Relaxed structures from a DFT study of these cases:
- C on N's site with added H near the interface of Al2O3 on GaN(0001)
- C on N's site near the interface of Al2O3 on GaN(0001)

They can include metastable forms and reference structures, such as a clean host or a free molecule. Learned potentials proposed many of the starting structures, and made any amorphous part.

A periodic cell (Al52CGa75H5N74O79, charge +2, net moment 2 μB), relaxed in r2SCAN:
286
Lattice="11.4785 0 0 -0.4415 11.47 0 -0.3313 -0.3754 23.6772" pbc="T T T"
N 7.876 5.503 0.041
N 0.803 10.095 0.037
N 8.754 2.465 0.109
N 2.538 4.01 0.079
N 10.963 4.793 0.118
N 6.977 8.561 0.149
N 6.554 0.179 0.226
N 0.347 1.694 0.188
N 4.763 6.27 0.162
N 1.694 7.069 0.243
N 3.918 9.375 0.179
N 10.053 7.838 0.294
N 9.165 10.897 0.286
Ga 5.169 1.485 0.657
Ga 2.169 2.198 0.689
Ga 7.369 3.745 0.659
Ga 4.324 4.476 0.734
Ga 2.554 10.632 0.73
Ga 8.312 0.742 0.843
Ga 10.488 3.018 0.757
Ga 1.234 5.25 0.783
Ga 9.59 6.011 0.794
Ga 6.571 6.759 0.756
Ga 3.493 7.584 0.791
Ga 0.351 8.366 0.82
Ga 5.681 9.836 0.811
Ga 10.977 11.345 0.789
Ga 8.696 9.093 0.878
N 5.201 1.438 2.655
N 2.129 2.204 2.668
N 10.525 2.98 2.721
N 7.426 3.734 2.666
N 4.335 4.497 2.707
N 1.251 5.27 2.735
N 6.561 6.796 2.719
N 3.455 7.576 2.732
N 2.555 10.627 2.703
N 10.971 11.384 2.739
N 8.305 0.701 2.777
N 9.636 6.02 2.755
N 0.369 8.338 2.76
N 8.744 9.099 2.806
N 5.667 9.861 2.754
Ga 3.45 0.937 3.333
Ga 5.676 3.206 3.296
Ga 2.573 3.975 3.333
Ga 4.791 6.294 3.315
Ga 6.528 0.187 3.361
Ga 0.373 1.702 3.357
Ga 8.754 2.49 3.368
Ga 10.97 4.755 3.377
Ga 7.865 5.502 3.352
Ga 1.696 7.056 3.366
Ga 10.078 7.808 3.385
Ga 6.979 8.577 3.394
Ga 3.888 9.365 3.357
Ga 0.812 10.117 3.393
Ga 9.199 10.891 3.392
N 6.536 0.184 5.314
N 3.438 0.936 5.3
N 0.369 1.7 5.324
N 8.771 2.474 5.329
N 5.693 3.203 5.258
N 2.594 3.98 5.305
N 10.976 4.753 5.348
N 7.873 5.517 5.308
N 4.795 6.322 5.267
N 1.69 7.058 5.313
N 10.08 7.807 5.339
N 6.989 8.599 5.337
N 3.884 9.364 5.313
N 0.798 10.108 5.341
N 9.202 10.887 5.342
Ga 4.398 4.514 5.787
Ga 5.199 1.444 5.938
Ga 7.435 3.738 5.949
Ga 6.561 6.811 5.935
Ga 3.454 7.576 5.928
Ga -0.075 -0.082 5.989
Ga 8.305 0.685 5.961
Ga 2.126 2.205 5.967
Ga 10.533 2.969 5.995
Ga 1.284 5.281 5.959
Ga 9.633 6.027 5.973
Ga 0.359 8.324 5.979
Ga 8.764 9.099 5.971
Ga 5.65 9.874 5.953
Ga 2.556 10.629 5.97
N 4.484 4.609 7.752
H 3.47 4.737 7.798
N 8.294 0.665 7.913
N 5.164 1.444 7.888
N 2.075 2.093 7.941
N 7.404 3.738 7.9
N 9.591 6.021 7.922
N 6.582 6.845 7.88
N 3.434 7.567 7.886
N 0.345 8.314 7.936
N 8.777 9.09 7.919
N 5.635 9.878 7.9
N 2.534 10.605 7.921
N -0.527 11.342 7.946
N 10.517 2.942 7.961
C 1.223 5.205 7.972
Ga 5.64 3.203 8.511
Ga 4.84 6.387 8.502
Ga 7.001 8.634 8.523
Ga 3.873 9.364 8.546
Ga 6.515 0.197 8.556
Ga 3.437 0.884 8.611
Ga 8.724 2.444 8.557
Ga 10.855 4.758 8.645
Ga 7.836 5.527 8.57
Ga 1.677 7.096 8.589
Ga 10.064 7.783 8.599
Ga 0.792 10.076 8.628
Ga 9.185 10.866 8.589
Ga 0.295 1.603 8.662
Ga 2.206 3.756 8.766
N 5.619 3.247 10.418
N 4.779 6.309 10.406
N 6.985 8.66 10.449
N 6.483 0.239 10.496
N 8.731 2.44 10.488
N 7.803 5.527 10.525
N 10.062 7.741 10.547
N 3.851 9.358 10.479
N 9.212 10.876 10.531
N 3.397 0.901 10.556
N 2.578 3.926 10.602
N 10.845 4.732 10.608
N 1.693 7.015 10.561
N 0.798 10.003 10.586
N 0.339 1.619 10.651
Ga 7.384 3.713 11.061
Ga 4.38 4.547 11.081
Ga 1.192 5.218 11.062
Ga 6.51 6.865 11.092
Ga 3.492 7.575 11.102
Ga 8.766 9.102 11.112
Ga 5.631 9.915 11.074
Ga 8.27 0.657 11.191
Ga 5.15 1.507 11.178
Ga 10.457 2.91 11.187
Ga 2.536 10.585 11.234
Ga 2.119 2.143 11.305
Ga 9.513 6.018 11.315
Ga 0.321 8.229 11.279
Ga -0.524 11.25 11.327
H 8.295 0.585 12.722
O 6.581 7.393 12.842
O 4.798 1.934 12.932
O 7.306 3.366 12.874
O 4.767 4.777 12.91
O 1.106 5.024 12.875
O 3.875 7.495 12.893
O 9.075 8.957 12.931
O 5.321 9.994 12.879
O 1.807 2.431 13.106
O 10.378 2.996 13.105
O -0.252 10.705 13.107
O 2.549 10.837 13.102
O 9.018 6.13 13.152
O 0.226 7.843 13.168
Al 8.136 7.676 13.689
Al 5.591 3.303 13.753
Al 0.478 3.598 13.838
Al 5.29 8.382 13.825
Al 8.703 2.904 13.911
Al 4.023 6.057 13.934
Al 0.836 6.381 13.976
Al 4.16 10.896 13.951
Al 10.563 9.201 14.101
Al 1.125 11.147 14.33
Al 2.808 2.41 14.596
O 8.641 1.325 14.754
O -0.299 5.224 14.839
O 2.429 6.2 14.779
Al 9.332 5.737 14.938
O 6.96 8.627 14.864
O 5.524 0.478 15.015
O 4.106 3.609 14.995
O 4.243 9.421 14.979
O 5.084 6.858 15.063
O 9.652 7.628 15.109
O 3.031 0.741 15.236
O 0.405 0.788 15.197
O 6.649 2.982 15.224
O 8.971 4.017 15.202
O 0.703 9.623 15.238
O 9.432 10.247 15.229
Al 10.13 0.504 15.388
O 1.335 3.161 15.404
Al 7.016 1.173 15.601
O 7.527 5.948 15.653
Al 7.949 9.647 15.961
Al 6.498 7.32 16.14
Al 7.454 4.227 16.299
Al 4.496 0.843 16.51
Al 2.418 6.501 16.527
Al -0.163 5.065 16.648
O 7.246 11.104 16.573
Al 0.6 1.976 16.666
Al 4.339 3.975 16.73
Al 4.066 9.164 16.672
O 10.306 1.446 16.861
O 0.737 6.506 16.893
O 2.582 8.225 16.86
Al 0.974 9.109 16.901
O 9.726 5.83 16.97
Al 9.62 7.617 17.037
O 7.966 8.272 17.092
O 6.138 1.453 17.213
O 3.8 2.377 17.269
O 5.915 4.539 17.365
O 3.224 5.22 17.428
O 5.322 8.057 17.356
O 10.765 8.912 17.443
O -0.03 3.56 17.534
O 3.974 10.759 17.468
O 8.49 3.83 17.787
Al 9.544 2.47 18.048
Al 7.136 0.384 18.092
O 1.507 1.411 18.139
O 1.556 9.867 18.482
Al 9.055 5.369 18.707
O 8.479 1.201 18.782
Al 3.277 2.324 18.957
O 9.697 7.227 19.012
Al 5.072 7.685 19.072
Al 10.269 9.317 19.123
Al 1.528 -0.014 19.219
Al 5.887 4.645 19.191
O 5.901 10.805 19.26
O -0.632 11.031 19.317
Al 0.302 3.47 19.402
O 2.128 3.685 19.367
Al 2.923 5.329 19.38
O 4.646 6.018 19.438
O 3.747 8.82 19.441
O 8.68 10.133 19.365
Al 4.089 10.663 19.364
O 10.552 2.203 19.521
O 10.695 4.963 19.483
O 1.668 6.65 19.458
O 3.392 0.615 19.608
Al 9.856 0.507 19.686
O 4.803 3.277 19.663
O 7.525 5.22 19.709
Al 1.942 8.454 19.653
Al -0.196 6.676 19.824
O 6.502 8.102 19.941
Al 7.109 9.699 19.868
O 0.112 8.515 20.086
O 1.58 -0.271 21.147
O 0.535 3.617 21.325
O 3.039 5.148 21.31
O 3.983 10.635 21.329
O 9.326 0.636 21.423
O 6.729 2.082 21.355
Al 5.238 2.943 21.53
O 5.808 4.768 21.54
O 2.039 8.655 21.477
O 3.415 2.294 21.564
O 8.959 3.864 21.583
Al 7.603 5.136 21.634
O 10.796 6.331 21.571
O 7.239 9.767 21.642
Al 3.17 0.467 21.665
O 8.025 6.923 21.731
O 4.837 7.649 21.75
O 10.028 9.269 21.751
Al 0.476 9.597 21.758
Al 8.352 2.137 21.887
Al 2.238 3.647 21.854
Al 10.607 4.529 21.897
Al 6.637 8.075 21.878
Al 4.484 5.902 21.965
Al 3.67 9.011 21.993
Al 9.632 7.533 22.139
Al 8.765 10.483 22.139
H -0.007 1.299 22.843
H 6.26 -0.224 22.881
H 1.353 6.721 22.899
N 3.102 0.516 23.651
N 5.274 2.868 23.656

A periodic cell (Al52CGa75H5N74O79, charge +1, net moment 1 μB), relaxed in r2SCAN:
286
Lattice="11.4785 0 0 -0.4415 11.47 0 -0.3313 -0.3754 23.6772" pbc="T T T"
N 7.851 5.506 0.038
N 0.788 10.1 0.035
N 8.732 2.469 0.109
N 2.52 4.016 0.078
N 10.946 4.796 0.117
N 6.532 0.183 0.232
N 0.33 1.701 0.182
N 4.743 6.273 0.167
N 1.678 7.074 0.248
N 6.954 8.563 0.152
N 3.9 9.374 0.186
N 10.036 7.844 0.291
N 9.147 10.902 0.282
Ga 5.152 1.495 0.669
Ga 2.151 2.205 0.693
Ga 7.346 3.747 0.669
Ga 4.306 4.478 0.745
Ga 2.541 10.638 0.733
Ga 8.292 0.745 0.846
Ga 10.467 3.019 0.759
Ga 1.217 5.254 0.788
Ga 9.566 6.011 0.789
Ga 6.548 6.759 0.769
Ga 3.478 7.583 0.809
Ga 0.334 8.369 0.822
Ga 5.662 9.839 0.821
Ga 10.958 11.353 0.784
Ga 8.674 9.098 0.875
N 5.178 1.454 2.665
N 2.104 2.212 2.669
N 10.494 2.983 2.714
N 7.388 3.738 2.676
N 4.303 4.501 2.712
N 1.221 5.277 2.733
N 9.601 6.021 2.739
N 6.523 6.797 2.734
N 3.435 7.574 2.749
N 2.539 10.636 2.701
N 10.942 11.395 2.729
N 8.28 0.705 2.777
N 0.341 8.347 2.762
N 8.707 9.108 2.799
N 5.639 9.868 2.762
Ga 3.426 0.949 3.335
Ga 5.633 3.226 3.329
Ga 2.541 3.987 3.345
Ga 6.501 0.197 3.362
Ga 0.344 1.713 3.352
Ga 8.722 2.497 3.365
Ga 10.935 4.76 3.372
Ga 7.834 5.506 3.353
Ga 4.756 6.282 3.354
Ga 1.669 7.058 3.37
Ga 10.034 7.81 3.353
Ga 6.944 8.58 3.396
Ga 3.862 9.368 3.364
Ga 0.789 10.139 3.368
Ga 9.171 10.898 3.388
N 6.511 0.191 5.317
N 3.416 0.946 5.303
N 0.337 1.709 5.319
N 8.735 2.479 5.327
N 5.635 3.231 5.298
N 2.536 3.991 5.301
N 10.934 4.76 5.32
N 7.841 5.521 5.312
N 4.748 6.298 5.318
N 1.65 7.081 5.319
N 10.022 7.813 5.305
N 6.948 8.597 5.343
N 3.858 9.365 5.324
N 0.777 10.148 5.315
N 9.176 10.891 5.343
Ga 5.178 1.454 5.946
Ga 4.302 4.505 5.925
Ga 6.527 6.802 5.941
Ga 3.417 7.577 5.944
Ga 0.302 8.369 5.851
Ga 11.378 -0.065 5.987
Ga 8.281 0.692 5.959
Ga 2.095 2.215 5.966
Ga 10.502 2.983 5.982
Ga 7.4 3.743 5.95
Ga 1.219 5.287 5.991
Ga 9.608 6.027 5.955
Ga 8.723 9.104 5.96
Ga 5.624 9.881 5.956
Ga 2.538 10.638 5.963
N 0.178 8.386 7.831
N -0.074 -0.116 7.949
N 8.288 0.669 7.915
N 5.166 1.444 7.898
N 2.094 2.174 7.934
N 10.504 2.94 7.948
N 7.41 3.733 7.905
N 4.32 4.504 7.879
N 9.606 6.018 7.916
N 6.576 6.815 7.892
H 0.541 7.425 7.862
N 3.512 7.596 7.909
N 8.718 9.11 7.915
N 5.628 9.897 7.907
N 2.528 10.61 7.92
C 1.218 5.285 7.966
Ga 5.64 3.215 8.518
Ga 4.843 6.279 8.499
Ga 6.955 8.628 8.527
Ga 6.515 0.206 8.566
Ga 3.425 0.912 8.593
Ga 0.338 1.657 8.636
Ga 8.734 2.441 8.553
Ga 2.581 3.925 8.575
Ga 10.914 4.729 8.618
Ga 7.851 5.508 8.57
Ga 9.946 7.794 8.606
Ga 3.884 9.383 8.563
Ga 0.802 10.084 8.626
Ga 9.186 10.882 8.583
Ga 2.037 6.821 8.782
N 5.635 3.248 10.438
N 4.79 6.317 10.424
N 6.487 0.252 10.511
N 3.4 0.91 10.543
N 8.741 2.443 10.489
N 2.617 3.95 10.536
N 7.818 5.526 10.529
N 10.068 7.745 10.543
N 6.987 8.664 10.457
N 3.864 9.377 10.497
N 9.217 10.88 10.528
N 0.346 1.622 10.631
N 10.864 4.73 10.597
N 0.804 9.996 10.573
N 1.747 7.017 10.659
Ga 1.219 5.176 11.047
Ga 7.397 3.711 11.065
Ga 4.387 4.551 11.096
Ga 6.525 6.866 11.095
Ga 8.77 9.111 11.115
Ga 5.643 9.931 11.089
Ga 8.281 0.664 11.193
Ga 5.143 1.519 11.186
Ga 2.123 2.19 11.228
Ga 10.472 2.911 11.172
Ga 3.541 7.607 11.161
Ga 2.538 10.601 11.225
Ga 9.535 6.011 11.307
Ga 0.338 8.226 11.271
Ga -0.512 11.259 11.307
H 8.313 0.588 12.724
O 4.769 1.958 12.95
O 7.319 3.358 12.881
O 4.798 4.793 12.925
O 1.117 5.008 12.868
O 6.599 7.391 12.851
O 3.912 7.517 12.938
O 9.083 8.958 12.933
O 5.339 10.005 12.897
O 1.828 2.428 13.056
O 10.396 2.987 13.102
O -0.239 10.699 13.093
O 2.558 10.822 13.096
O 9.038 6.127 13.151
O 0.227 7.836 13.163
Al 8.154 7.671 13.692
Al 5.609 3.314 13.759
Al 0.51 3.574 13.818
Al 5.318 8.394 13.844
Al 8.725 2.902 13.906
Al 4.05 6.062 13.952
Al 0.847 6.37 13.96
Al 4.161 10.9 13.964
Al 10.575 9.198 14.091
Al 1.135 11.135 14.317
Al 2.86 2.393 14.524
O 8.655 1.327 14.757
O -0.282 5.225 14.844
O 2.441 6.2 14.771
Al 9.348 5.734 14.936
O 6.973 8.628 14.87
O 5.542 0.485 15.014
O 4.123 3.611 14.995
O 4.264 9.43 14.995
O 5.098 6.858 15.094
O 9.653 7.629 15.109
O 3.061 0.73 15.209
O 0.424 0.777 15.188
O 6.658 2.983 15.232
O 8.977 4.018 15.198
O 0.71 9.612 15.231
O 9.444 10.25 15.225
Al 10.149 0.507 15.382
O 1.379 3.135 15.367
Al 7.03 1.178 15.603
O 7.54 5.951 15.663
Al 7.964 9.65 15.96
Al 6.513 7.325 16.155
Al 7.459 4.229 16.3
Al 4.509 0.849 16.509
Al 2.432 6.51 16.516
Al 0.633 1.986 16.646
O 7.255 11.102 16.573
Al 4.338 3.973 16.73
Al -0.145 5.09 16.651
Al 4.08 9.173 16.686
O 10.329 1.468 16.842
O 0.744 6.547 16.874
O 2.601 8.23 16.856
Al 0.974 9.084 16.894
O 9.737 5.833 16.968
Al 9.623 7.618 17.037
O 7.973 8.277 17.096
O 6.15 1.453 17.215
O 3.81 2.374 17.274
O 5.916 4.536 17.369
O 3.217 5.219 17.419
O 5.337 8.07 17.369
O 10.761 8.918 17.441
O 0.015 3.577 17.515
O 3.982 10.769 17.474
O 8.501 3.833 17.782
Al 9.551 2.469 18.035
Al 7.142 0.379 18.093
O 1.517 1.404 18.125
O 1.551 9.86 18.474
Al 9.055 5.371 18.707
O 8.492 1.2 18.766
Al 3.285 2.325 18.962
O 9.693 7.23 19.008
Al 5.068 7.688 19.08
Al 10.267 9.323 19.122
Al 1.531 -0.016 19.209
Al 5.883 4.647 19.199
O 5.904 10.808 19.265
O -0.633 11.037 19.31
Al 0.308 3.482 19.392
O 2.131 3.686 19.36
Al 2.92 5.33 19.38
O 4.639 6.021 19.425
O 3.743 8.826 19.436
O 8.677 10.136 19.363
Al 4.091 10.667 19.374
O 10.562 2.211 19.503
O 10.702 4.971 19.46
O 1.664 6.653 19.454
O 3.391 0.613 19.608
Al 9.861 0.516 19.686
O 4.798 3.279 19.665
O 7.525 5.221 19.707
Al 1.938 8.457 19.654
Al -0.202 6.68 19.826
O 6.498 8.103 19.946
Al 7.109 9.697 19.873
O 0.107 8.516 20.084
O 1.575 -0.272 21.14
O 6.721 2.09 21.344
O 0.528 3.63 21.315
O 3.033 5.15 21.306
O 3.975 10.634 21.334
O 9.319 0.643 21.416
Al 5.229 2.947 21.546
O 5.796 4.777 21.531
O 2.033 8.657 21.475
O 3.4 2.297 21.558
O 8.951 3.867 21.579
Al 7.592 5.14 21.646
O 10.779 6.331 21.565
O 7.233 9.768 21.643
Al 3.16 0.469 21.675
O 8.014 6.928 21.731
O 4.823 7.65 21.744
O 10.019 9.274 21.743
Al 0.469 9.601 21.763
Al 8.337 2.143 21.895
Al 2.228 3.652 21.863
Al 10.598 4.529 21.909
Al 6.625 8.077 21.889
Al 4.471 5.904 21.98
Al 3.659 9.012 22.007
Al 9.621 7.538 22.141
Al 8.757 10.49 22.14
H -0.021 1.308 22.837
H 6.235 -0.22 22.888
H 1.345 6.728 22.905
N 3.086 0.523 23.651
N 5.254 2.874 23.652

A periodic cell (Al52CGa75H5N74O79, charge +1, net moment 1 μB), relaxed in r2SCAN:
286
Lattice="11.4785 0 0 -0.4415 11.47 0 -0.3313 -0.3754 23.6772" pbc="T T T"
N 7.846 5.504 0.039
N 0.785 10.098 0.034
N 8.728 2.464 0.105
N 2.515 4.011 0.079
N 10.939 4.793 0.121
N 6.95 8.563 0.149
N 6.528 0.18 0.232
N 0.326 1.694 0.186
N 4.736 6.27 0.165
N 1.675 7.068 0.243
N 3.895 9.372 0.19
N 10.033 7.842 0.291
N 9.145 10.899 0.284
Ga 5.148 1.491 0.669
Ga 2.147 2.2 0.695
Ga 7.341 3.742 0.662
Ga 4.301 4.475 0.744
Ga 2.535 10.634 0.74
Ga 8.288 0.741 0.844
Ga 10.463 3.013 0.756
Ga 1.212 5.25 0.789
Ga 9.562 6.013 0.792
Ga 6.54 6.76 0.762
Ga 3.471 7.579 0.81
Ga 0.335 8.366 0.817
Ga 5.658 9.836 0.823
Ga 10.957 11.345 0.792
Ga 8.67 9.095 0.875
N 5.173 1.449 2.666
N 2.101 2.207 2.67
N 10.49 2.974 2.712
N 7.382 3.73 2.667
N 4.297 4.498 2.712
N 1.214 5.27 2.734
N 9.595 6.028 2.748
N 6.511 6.8 2.724
N 3.426 7.571 2.749
N 2.531 10.631 2.709
N 10.945 11.383 2.74
N 8.275 0.701 2.776
N 0.349 8.342 2.752
N 8.706 9.107 2.799
N 5.637 9.864 2.763
Ga 3.421 0.944 3.338
Ga 5.627 3.221 3.326
Ga 2.536 3.983 3.346
Ga 7.813 5.503 3.325
Ga 6.496 0.193 3.362
Ga 0.344 1.705 3.354
Ga 8.716 2.492 3.361
Ga 10.927 4.752 3.359
Ga 4.747 6.282 3.352
Ga 1.662 7.052 3.377
Ga 10.052 7.827 3.351
Ga 6.944 8.577 3.396
Ga 3.858 9.363 3.366
Ga 0.788 10.119 3.394
Ga 9.168 10.897 3.388
N 6.507 0.186 5.317
N 3.413 0.943 5.307
N 0.338 1.701 5.323
N 8.73 2.474 5.326
N 5.631 3.228 5.296
N 2.529 3.985 5.304
N 10.9 4.757 5.315
N 7.803 5.517 5.281
N 4.741 6.296 5.314
N 1.651 7.049 5.321
N 10.054 7.842 5.304
N 6.957 8.592 5.345
N 3.856 9.36 5.323
N 0.777 10.11 5.345
N 9.176 10.895 5.341
Ga 9.556 6.059 5.821
Ga 5.177 1.451 5.946
Ga 7.397 3.738 5.94
Ga 4.298 4.504 5.921
Ga 6.51 6.803 5.943
Ga 11.383 -0.082 5.984
Ga 8.277 0.687 5.957
Ga 2.095 2.212 5.974
Ga 10.495 2.972 5.969
Ga 1.194 5.264 5.984
Ga 3.411 7.57 5.951
Ga 0.339 8.321 5.974
Ga 8.733 9.109 5.959
Ga 5.623 9.873 5.954
Ga 2.537 10.633 5.971
H 10.531 5.877 7.796
N 9.546 6.171 7.809
N 8.278 0.663 7.914
N 5.179 1.454 7.897
N 2.1 2.197 7.947
N 10.498 2.854 7.949
N 7.436 3.737 7.899
N 4.337 4.51 7.871
N 6.567 6.806 7.895
N 3.439 7.584 7.907
N 0.35 8.304 7.94
N 8.748 9.128 7.916
N 5.631 9.879 7.904
N 2.537 10.632 7.925
N -0.513 11.338 7.948
C 1.183 5.247 7.963
Ga 5.653 3.229 8.511
Ga 4.783 6.304 8.494
Ga 6.976 8.618 8.518
Ga 3.873 9.365 8.548
Ga 6.508 0.192 8.56
Ga 3.44 0.926 8.599
Ga 8.718 2.421 8.567
Ga 2.621 3.973 8.583
Ga 7.843 5.506 8.569
Ga 1.705 7.046 8.611
Ga 10.056 7.895 8.611
Ga 0.811 10.071 8.625
Ga 9.184 10.895 8.588
Ga 0.373 1.596 8.65
Ga 11.119 4.421 8.781
N 5.651 3.252 10.432
N 4.796 6.317 10.416
N 6.996 8.664 10.448
N 6.489 0.243 10.504
N 3.408 0.919 10.547
N 8.746 2.433 10.502
N 2.631 3.96 10.543
N 7.837 5.527 10.516
N 10.078 7.747 10.547
N 3.861 9.373 10.485
N 9.223 10.881 10.533
N 0.358 1.617 10.645
N 1.713 7.033 10.598
N 0.811 10.008 10.585
N 10.885 4.692 10.65
Ga 7.407 3.713 11.068
Ga 4.404 4.556 11.094
Ga 1.264 5.217 11.054
Ga 6.525 6.869 11.079
Ga 3.508 7.587 11.107
Ga 8.772 9.108 11.114
Ga 5.637 9.918 11.073
Ga 8.274 0.65 11.199
Ga 5.157 1.519 11.178
Ga 2.138 2.2 11.241
Ga 10.467 2.866 11.229
Ga 2.546 10.604 11.224
Ga 9.542 6.016 11.299
Ga 0.348 8.233 11.284
Ga -0.505 11.251 11.318
H 8.301 0.58 12.73
O 6.603 7.385 12.839
O 4.798 1.947 12.94
O 7.325 3.373 12.884
O 4.793 4.786 12.928
O 1.117 5.026 12.871
O 3.9 7.508 12.9
O 9.085 8.96 12.932
O 5.343 9.997 12.884
O 1.83 2.448 13.068
O 10.393 2.975 13.133
O 9.045 6.125 13.143
O -0.241 10.704 13.105
O 2.562 10.834 13.099
O 0.226 7.847 13.178
Al 8.153 7.671 13.685
Al 5.606 3.31 13.759
Al 0.507 3.594 13.829
Al 5.311 8.384 13.822
Al 8.708 2.901 13.927
Al 4.04 6.069 13.934
Al 4.171 10.891 13.95
Al 0.845 6.381 13.97
Al 10.575 9.202 14.096
Al 1.137 11.143 14.326
Al 2.839 2.401 14.551
O 8.647 1.319 14.761
O -0.285 5.224 14.842
O 2.442 6.204 14.773
Al 9.344 5.734 14.936
O 6.971 8.625 14.86
O 5.529 0.48 15.014
O 4.124 3.597 15
O 4.26 9.421 14.982
O 5.095 6.861 15.071
O 9.649 7.625 15.108
O 3.041 0.74 15.226
O 0.418 0.785 15.19
O 6.667 2.978 15.227
O 8.981 4.019 15.21
O 0.71 9.622 15.24
O 9.44 10.248 15.229
Al 10.144 0.504 15.383
O 1.365 3.147 15.383
Al 7.02 1.169 15.604
O 7.533 5.947 15.656
Al 7.957 9.647 15.957
Al 6.506 7.323 16.142
Al 7.456 4.228 16.304
Al 4.495 0.845 16.509
Al 2.427 6.506 16.52
O 7.243 11.096 16.573
Al 0.62 1.981 16.653
Al 4.335 3.968 16.734
Al -0.155 5.079 16.652
Al 4.074 9.168 16.673
O 10.32 1.456 16.849
O 0.741 6.529 16.879
O 2.592 8.227 16.855
Al 0.973 9.095 16.9
O 9.731 5.833 16.969
Al 9.618 7.616 17.037
O 7.966 8.273 17.091
O 6.14 1.45 17.212
O 3.801 2.372 17.279
O 5.914 4.532 17.369
O 3.217 5.217 17.421
O 5.328 8.06 17.359
O 10.76 8.912 17.442
O -0.007 3.568 17.521
O 3.974 10.762 17.468
O 8.494 3.831 17.787
Al 9.547 2.468 18.038
Al 7.134 0.378 18.092
O 1.506 1.402 18.131
O 1.549 9.861 18.48
Al 9.05 5.37 18.709
O 8.483 1.198 18.767
Al 3.278 2.323 18.968
O 9.688 7.23 19.01
Al 5.063 7.685 19.073
Al 10.261 9.317 19.124
Al 1.524 -0.017 19.215
Al 5.879 4.646 19.202
O 5.896 10.805 19.263
O -0.639 11.031 19.313
Al 0.299 3.478 19.397
O 2.122 3.684 19.359
Al 2.916 5.326 19.381
O 4.636 6.019 19.427
O 3.739 8.821 19.433
O 8.67 10.132 19.358
Al 4.083 10.661 19.37
O 10.553 2.206 19.509
O 10.696 4.969 19.461
O 1.661 6.65 19.455
O 3.387 0.61 19.607
Al 9.853 0.51 19.684
O 4.791 3.279 19.666
O 7.52 5.221 19.709
Al 1.935 8.453 19.656
Al -0.205 6.677 19.827
O 6.492 8.102 19.943
Al 7.103 9.696 19.871
O 0.104 8.513 20.085
O 1.57 -0.274 21.142
O 6.716 2.089 21.342
O 0.522 3.628 21.318
O 3.028 5.145 21.306
O 3.97 10.63 21.333
O 9.312 0.638 21.416
Al 5.223 2.944 21.547
O 5.791 4.775 21.531
O 2.029 8.654 21.476
O 3.393 2.293 21.555
O 8.946 3.865 21.579
Al 7.587 5.139 21.647
O 10.774 6.328 21.566
O 7.23 9.767 21.641
Al 3.156 0.465 21.677
O 8.009 6.926 21.73
O 4.819 7.648 21.745
O 10.014 9.272 21.742
Al 0.465 9.598 21.763
Al 8.333 2.139 21.892
Al 2.222 3.649 21.865
Al 10.592 4.527 21.913
Al 6.62 8.077 21.887
Al 4.465 5.903 21.978
Al 3.655 9.01 22.011
Al 9.616 7.535 22.141
Al 8.753 10.487 22.142
H -0.025 1.295 22.841
H 6.23 -0.225 22.888
H 1.344 6.718 22.9
N 5.247 2.87 23.649
N 3.082 0.518 23.654
